Crystal & Symmetry & Case & Theory & Remark & Substitutional energy [eV] \\
\hline
TaTiO₄ & Cmm2, #35 & platinum atom occupying a titanium lattice site (site 2 of 3), 1 in 6 & HSE06 & doubtful: it includes the strain energy of another functional's geometry & 7.15 \\
Au7In3 & P-3c1 & Hg substituting for Au (next to 7 Au and 3 In), 1 in 42 & vdW-DF3-opt2 & doubtful: it includes the strain energy of another functional's geometry & 0.43 \\
ZnFe₄Ta & F-43m, #216 & scandium atom occupying a tantalum lattice site, 1 in 4 & PET-OMat-S (machine-learned potential) & - & 0.00 \\
Sc₂Se & P6₃/mmc, #194 & chlorine atom occupying a selenium lattice site, 1 in 8 & r2SCAN+SOC & - & 0.14 \\
Ga₄In₃P₄As₃ & R3m, #160 & antimony atom occupying a phosphorus lattice site (next to 4 In), 1 in 12 & r2SCAN+rVV10 & - & 0.91 \\
NaBa3RuO6 & R-3c & Cs substituting for Ba, 1 in 12 & r2SCAN & not the ground state & 4.23 \\
silver(II) sulfate & I-4, #82 & selenium atom occupying an oxygen lattice site, 1 in 16 & PBEsol & - & 1.37 \\
Cu₃Pt₄Cr & C2/m, #12 & palladium atom occupying a copper lattice site (next to 4 Cr and 8 Pt), 1 in 12 & r2SCAN & - & 0.24 \\
antimony sulfoiodide & C2/m, #12 & nitrogen atom occupying a sulfur lattice site, 1 in 12 & MACE-MPA-0+D3(BJ) (machine-learned potential) & - & 2.14 \\
Sn₄In₂PdSr₂ & I4/mmm, #139 & barium atom occupying a strontium lattice site, 1 in 8 & rev-vdW-DF2 & - & -0.30 \\
BaSrMn2O5 & P4/mmm & Ni substituting for Mn, 1 in 8 & r2SCAN & not the ground state & 2.43 \\
Zr₃PbO₇ & P2₁/m, #11 & nitrogen atom occupying an oxygen lattice site (site 6 of 7), 1 in 28 & PBEsol & - & 5.18 \\
RuTa₃Se₈ & Cm, #8 & iodine atom occupying a selenium lattice site (site 2 of 4), 1 in 16 & rVV10 & doubtful: it relaxed to a cell whose proportions differ from the given one's by over 8% & 0.00 \\
Ba2Sr3InGa5 & P-6m2 & Pb substituting for Ga (3-fold site), 1 in 20 & LDA & doubtful: it includes the strain energy of another functional's geometry & 0.07 \\
Ag₅Au₅Ba₂ & Pmmm, #47 & cesium atom occupying a barium lattice site (next to 12 Ag and 6 Au), 1 in 4 & r2SCAN & - & 1.79 \\
AuRbTe & P6₃/mmc, #194 & iodine atom occupying a tellurium lattice site, 1 in 8 & r2SCAN & - & 0.44 \\
M-type gadolinium tantalate & - & phosphorus atom occupying an oxygen lattice site (3-fold site), 1 in 16 & vdW-DF2 & doubtful: it includes the strain energy of another functional's geometry & 7.69 \\
CuPdPtCo & P4mm, #99 & nickel atom occupying a cobalt lattice site, 1 in 8 & SOGGA11 & doubtful: it includes the strain energy of another functional's geometry & 0.06 \\
ZB gallium arsenide & - & chlorine atom occupying an arsenic lattice site, 1 in 27 & BEEF-vdW & doubtful: it includes the strain energy of another functional's geometry & 0.56 \\
ordered LaPt₂Ga₁.₅Al₀.₅ & P-4m2, #115 & calcium atom occupying a lanthanum lattice site, 1 in 8 & MACE-MPA-0 (machine-learned potential) & - & 0.61 \\
PdNF & P-1, #2 & sulfur atom occupying a fluorine lattice site, 1 in 12 & PBEsol & - & 1.62 \\
AuKRbSb & P2₁/m, #11 & calcium atom occupying a rubidium lattice site, 1 in 8 & LDA & doubtful: it includes the strain energy of another functional's geometry & 0.24 \\
magnesium aluminate spinel & - & tellurium atom occupying a magnesium lattice site, 1 in 8 & HSE06 & doubtful: two programs disagree under PBEsol & 9.36 \\
Mg₂BaSi₂ & I4/mmm, #139 & aluminum atom occupying a magnesium lattice site, 1 in 10 & r2SCAN+SOC & - & 0.34 \\
CdHgSSe & Pm & Bi substituting for Cd (site 1 of 2), 1 in 8 & PET-OMat-S (machine-learned potential) & - & 1.20 \\
ordered In₀.₃₇₅Al₀.₆₂₅P₀.₇₅As₀.₂₅ & Pm, #6 & lead atom occupying an indium lattice site (site 2 of 3), 1 in 6 & PBEsol & - & 1.53 \\
vanadium aluminum carbide MAX phase & - & tungsten atom occupying a vanadium lattice site, 1 in 16 & PBEsol & - & 0.75 \\
InIr₄Sr₂Sb₃ & C222, #21 & tin atom occupying an antimony lattice site (4-fold site), 1 in 9 & optB88-vdW & doubtful: it includes the strain energy of another functional's geometry & -0.02 \\
Pd₂ZrSb & P6₃/mmc, #194 & gallium atom occupying an antimony lattice site, 1 in 8 & r2SCAN+SOC & doubtful: it includes the strain energy of another functional's geometry & -0.35 \\
MnFe4B2P & Fmmm & Ni substituting for Mn, 1 in 4 & r2SCAN & doubtful & 0.33 \\
ferroelectric lithium tantalate & - & cadmium atom occupying a lithium lattice site, 1 in 8 & r2SCAN & doubtful & 4.17 \\
ordered Mg₀.₂₅Cd₀.₂₅Zn₀.₅O & Pmm2, #25 & mercury atom occupying a zinc lattice site, 1 in 8 & WC & doubtful: it includes the strain energy of another functional's geometry & 2.53 \\